1. a-Al21.6Sc11.2La7.2O60: r²SCAN with HSE06's shift (remark: a learned potential made the glass) computed Tauc band gap 5.731 eV, refractive index (633 nm) 1.868
2. a-Ti19.4Ta11.9O68.7: r²SCAN with HSE06's shift (remark: a learned potential made the glass) computed Tauc band gap 4.071 eV, refractive index (633 nm) 2.319
3. amorphous Ge28Se37S35: r²SCAN with HSE06's shift (remark: a learned potential made the glass; this method failed a lab check: Tauc gap, between like materials) computed Tauc band gap 1.787 eV
4. amorphous Si62Na20Li18 oxide: r²SCAN with HSE06's shift (remark: a learned potential made the glass) computed Tauc band gap 6.127 eV, refractive index (633 nm) 1.495
5. a-Si24Zr6.8B3O66.2: r²SCAN with HSE06's shift (remark: a learned potential made the glass) computed Tauc band gap 6.070 eV, refractive index (633 nm) 1.571
6. a-Si24.6B10.5O64.9: r²SCAN with HSE06's shift (remark: a learned potential made the glass) computed Tauc band gap 8.363 eV, refractive index (633 nm) 1.463
7. amorphous Sn61In39 oxide: r²SCAN with HSE06's shift (remark: a learned potential made the glass) computed Tauc band gap 2.074 eV, refractive index (633 nm) 2.118
8. a-Hf25.9Sc4.8Si3.4O65.9: r²SCAN with HSE06's shift (remark: a learned potential made the glass) computed Tauc band gap 5.580 eV, refractive index (633 nm) 2.041
9. a-Ta18.2Hf9Al3.7O69.1: r²SCAN with HSE06's shift (remark: a learned potential made the glass) computed Tauc band gap 4.826 eV, refractive index (633 nm) 2.053
10. a-Al13.1Si10.2Ti8Y5.1O63.6: r²SCAN with HSE06's shift (remark: a learned potential made the glass) computed Tauc band gap 4.466 eV, refractive index (633 nm) 1.820
11. a-Si19.8Al16.2O64: r²SCAN with HSE06's shift (remark: a learned potential made the glass) computed Tauc band gap 6.378 eV, refractive index (633 nm) 1.546
12. amorphous Si41Na32Al27 oxide: r²SCAN with HSE06's shift (remark: a learned potential made the glass) computed Tauc band gap 5.718 eV, refractive index (633 nm) 1.511